Calculated properties

formula & space group & theory & density of states within about 0.2 eV of the Fermi energy [states/eV per atom] & average band velocity magnitude at E$_F$ [10⁵ m/s] \\
\hline
ordered Ta$_{0.5}$Nb$_{0.5}$Mo & Pmmm, orthorhombic & DFT-PBEsol & 0.645 & 6.873 \\